We ran HSE on a Ga atom occupying a Si lattice site in V3Si (trivanadium silicide) (space group C2) (on 1 of 8 sublattice sites) (remark: doubtful: the cells may differ in a second way, such as a distortion that only some of them made, so their differences needn't come from the stated change) and found that its substitutional energy is 1.42 eV.
We ran SevenNet-l3i5 (machine-learned potential) on CsAg2BrCl2 (space group Cmcm) and found that its ΔEf is -0.99 eV/atom.
We ran GAM on the (010) surface plane of monoclinic TbHO2 (film thickness 3.6 Å) and found that its largest atomic spin magnetic moment is 5.704 Bohr magnetons.
We ran r²SCAN on neutral interstitial H in RhPd3 (space group Pm-3m) (Pd-rich limit, 32-atom supercell) and found that its formation energy E_f is 0.02 eV.
We ran HSE on Hg substituting for Cd in RuCd2C6N6 (space group P-31m) (1 in 6) and found that its unit-cell edge length a is 6.417 angstrom, its c is 6.588 angstrom, its mean dopant-site bond length (CN = 6) is 2.417 angstrom and its relative change in mean atomic volume is 0.454 %.
We ran r²SCAN on the (11-20) surface plane of CoNi2Cu (space group R-3m) (film thickness 4.9 Å) and found that its mean nearest-neighbor separation is 2.383 angstrom, its extent of the slab's atomic coordinates along the surface normal is 3.664 angstrom and its smallest interatomic separation is 2.353 angstrom.
When Pb3S2I2 (space group C2/m) is calculated with GGA-PBEsol, the volume per atom is 33.8 Å^3/atom.
When a (100)-oriented film of Fr2SnI4 (about 9 Å thick, orientation given in the ordered crystal's axes, with chlorine in place of the outermost iodine) is calculated with HSE, the valence band maximum below the vacuum level is 4.83 eV.
When TaCr2S6 (space group P-31m) is calculated with r²SCAN, the theoretical energy gap is 0.00 eV.
When Hf5ZrCo4 (space group P4/mmm) is calculated with GGA-PBEsol, the volume per atom is 16.4 Å^3/atom.
When a free-standing 2D crystal of WO2F2 (tungsten difluoride dioxide) (space group Cc) (N = 2 layers) is calculated with rev-vdW-DF2, the theoretical minimum vertical band gap is 3.002 eV.
When the (11-20) surface of MnFe2Ni (space group P-6m2) (4.9 Å film) is calculated with r²SCAN, the magnetic moment is 2.73 Bohr magnetons per atom.
We ran HSE on V substituting for Pd in MoSi2-type Ti2Pd (space group I4/mmm) (1 in 9) and found that its density of electronic states g(E) within roughly 0.4 eV on either side of the Fermi level is 0.523 states/eV per atom, its spin polarisation near the Fermi level is 0.92 %, its net magnetic moment of the simulation cell (spin only) is 3.753 Bohr magnetons and its largest atomic spin magnetic moment is 2.567 Bohr magnetons.
We ran r²SCAN on a (100)-oriented film of SrTiN2 (thickness t ≈ 10 Å) and found that its valence band maximum below the vacuum level is 3.50 eV.
We ran MACE-MPA-0 (machine-learned potential) on neutral interstitial N in VNi2Ga (space group P6_3/mmc) (32-atom cell, μi = μi(pure element)) and found that its formation energy E_f is -0.50 eV.
We ran HSE on the (100) surface plane of Ir2Co (space group C2/m) (film thickness 9.3 Å) and found that its magnetic moment is 1.25 Bohr magnetons per atom.
When Pt7Ge (space group Fm-3m) is calculated with WC, the density of electronic states g(E) within roughly 0.4 eV on either side of the Fermi level is 0.967 states/eV per atom.
When a neutral Ca-site vacancy in Ca3Mg2Au3 (space group P-31m) (48-atom cell, μi = μi(pure element)) is calculated with OFR2 (remark: doubtful: it includes the strain energy of another functional's geometry), the formation energy E_f is 2.11 eV.
We ran rev-vdW-DF2 on Zr2TaSe5Te (space group Cm) and found that its density of electronic states g(E) within roughly 0.4 eV on either side of the Fermi level is 0.400 states/eV per atom.
When a neutral S-site vacancy in BaCu3S3 (space group R-3) (periodic cell with 28 atoms) is calculated with optB88-vdW, the density of electronic states g(E) within roughly 0.4 eV on either side of the Fermi level is 0.458 states/eV per atom.
We ran GGA-PBEsol on a (100)-oriented film of MgHfZn (thickness t ≈ 8 Å) and found that its theoretical energy gap is 0.00 eV.
When a neutral P-site vacancy (site 3 of 4) in In7P4Sb3 (space group P1) (periodic cell with 28 atoms) is calculated with r²SCAN, the average outward displacement of the defect's nearest neighbors is -0.170 angstrom and the maximum host-atom displacement Δr_max is 0.810 angstrom.
When a Te atom occupying a Ta lattice site in cubic double perovskite strontium aluminum tantalate (on 1 of 4 sublattice sites) is calculated with rSCAN, the net magnetic moment of the simulation cell (spin only) is 1 Bohr magnetons and the largest atomic spin magnetic moment is 0.241 Bohr magnetons.
We ran SOGGA on a Ga atom occupying a Mo lattice site in TaMoSi2C4 (space group P3m1) (on 1 of 4 sublattice sites) and found that its substitutional energy is 0.56 eV.
We ran GGA-PBEsol on BaAg2In2 (space group P4/nmm) and found that its density of electronic states g(E) within roughly 0.2 eV on either side of the Fermi level is 0.659 states/eV per atom.
We ran HSE on the (001) surface plane of Hf3N4 (hafnium(IV) nitride) (space group C2/m) (film thickness 10.8 Å) and found that its theoretical energy gap is 2.69 eV. In the lab, bulk Hf3N4 (cubic Th3P4 type, I-43d) shows a band gap of 1.8 eV (nearly direct; spectroscopy combined with theory, soft X-ray spectroscopy).
We ran rVV10 on Fe substituting for Pt in 1T-PtS2 (space group P-3m1) (1 in 9) (remark: doubtful: the moment doesn't fit the electron count, so bands are partly filled on this k-mesh) and found that its net magnetic moment of the simulation cell (spin only) is 1.481 Bohr magnetons and its largest atomic spin magnetic moment is 1.230 Bohr magnetons.
We ran HSE on Ca2SnSiO6 (space group C2/m) and found that its reciprocal of the direction-averaged inverse hole effective mass is 1.952 m_0, its G_VRH is 100.5 GPa, its Hill-averaged Young's modulus is 252.4 GPa, its Hill-averaged Poisson ratio is 0.256, its vL (polycrystal) is 7.836 km/s and its transverse sound velocity vt of the polycrystalline aggregate is 4.485 km/s.
We ran GGA-PBEsol on the (101) surface plane of PdSe (palladium(II) selenide) (space group P4_2/mmc) (film thickness 6.3 Å) (remark: doubtful: this method may have relaxed the cell to another structure than the given one) and found that its density of electronic states g(E) within roughly 0.2 eV on either side of the Fermi level is 0.575 states/eV per atom.
We ran r²SCAN on the (11-20) surface plane of AlBiS2 (space group R-3m) (film thickness 7.0 Å) and found that its valence band maximum below the vacuum level is 4.76 eV.
We ran r²SCAN-L on the (11-20) surface of Ba2NiZn (space group R3m) (8.7 Å film) (remark: doubtful: it includes the strain energy of another functional's geometry) and found that its surface formation energy is 0.47 J m⁻².
We ran PBEsol+DMFT on a Lu atom occupying a Mn lattice site in AlB2-type manganese diboride (on 1 of 8 sublattice sites) and found that its largest long-lived d-shell local moment in the paramagnetic state is 2.039 Bohr magnetons and its largest equal-time local magnetic moment of any d shell is 2.689 Bohr magnetons.